Computed values

| Crystal | Space group | System | Theory | Result |
|---|---|---|---|---|
| hexagonal SrAu3Ag2 | P6/mmm, no. 191 | neutral missing strontium atom, 36 atoms per supercell, pure elements as reference | MACE-MPA-0 (machine-learned potential) | formation enthalpy 2.54 eV |
| hexagonal Co2Al5 | P63/mmc, no. 194 | substitutional arsenic on the cobalt site (12-fold site), substituted fraction x = 1/8 | DFT (r2SCAN) | a 7.822 Å; lattice parameter c 7.451 Å; avg. dopant–NN distance (12 neighbors) 2.872 Å; ΔV/V (per-atom volumes) 4.905 % |
| HfFePtAl | F-43m | - | DFT (r2SCAN) | ΔHf -0.70 eV/atom |
| tetragonal Fe6Pt3PdNi2 | P4/mmm, no. 123 | substitutional chromium on the iron site (site 1 of 3), Cr doping level: 16.7% | DFT-PBEsol | a 2.626 Å; lattice parameter c 21.79 Å; avg. dopant–NN distance (12 neighbors) 2.578 Å; ΔV/V (per-atom volumes) -0.339 % |